Calculated properties

Within r²SCAN, SrAg2Al10 (Fmmm, No. 69) is found to have an incompressibility of 77 GPa.
La2IrCu (P21/m, No. 11) was studied in r²SCAN, where its elastic constant C46 equals 4.8 GPa.
Fr2KH3 (Immm, No. 71) was studied in r2SCAN+rVV10, where its volume per atom equals 29.3 Å³ per atom.
BaSrPdF6 (Aea2) was studied in r²SCAN, where its average QTAIM charge of Ba equals 1.73 e, its average QTAIM charge of Sr equals 1.74 e, its average QTAIM charge of Pd equals 1.14 e and its average QTAIM charge of F equals -0.77 e.
Within r²SCAN, Ti2IrGa (Cmmm, No. 65) is found to have a Ti–Ga nearest-neighbor distance of 2.75 Å and a Ti–Ir nearest-neighbor distance of 2.75 Å.
Within r2SCAN+rVV10, C5H11NO2S (P21, No. 4) is found to have a convex hull distance ΔE_hull of 98 meV per atom, a cohesive energy of 4.27 eV/atom and a crystal density of 1.43 g cm⁻³.
Within r²SCAN, TiTaCr (Imma) is found to have an absolute value of the nuclear quadrupole coupling constant of tantalum of 971 MHz, a frequency of the uppermost Ta NQR line of 203 MHz, an electric field gradient Vzz at Cr of 1.00 ×10²¹ V/m², an asymmetry parameter η of the Cr EFG tensor of 0.99, an absolute value of the nuclear quadrupole coupling constant of chromium of 3.64 MHz and a frequency of the uppermost Cr NQR line of 2.09 MHz.
HfZrCSe (P63mc, No. 186) was studied in r²SCAN, where its plasma energy equals 3.06 eV, its RMS Fermi velocity equals 5.98 ×10⁵ m/s, its bulk resistivity × electron mean free path equals 34.4 ×10⁻¹⁶ Ω m², its plasma frequency along the direction where it is lowest equals 2.54 eV, its largest principal plasma frequency equals 3.30 eV and its resistivity × MFP along the best axis equals 29.0 ×10⁻¹⁶ Ω m².
Within r²SCAN, CsCO2N6 (P21/c) is found to have an electron effective mass m* of 34.00 mₑ.
CsNp2F8 (C2/m) was studied in r²SCAN, where its Fermi-level density of states g(EF) in the presence of SOC equals 0.86 per eV per atom.
Within r2SCAN+rVV10, YbBiCl6 (C2, No. 5) is found to have a rigidity modulus of 5.8 GPa, a modulus of elasticity of 15.0 GPa, a Poisson coefficient of 0.30, a crystal density of 4.14 g cm⁻³, a bulk modulus B of 11.3 GPa and a Ranganathan–Ostoja-Starzewski anisotropy index of 0.68.
Y2Sc (P-62m) was studied in r²SCAN, where its Y–Sc nearest-neighbor distance equals 3.34 Å.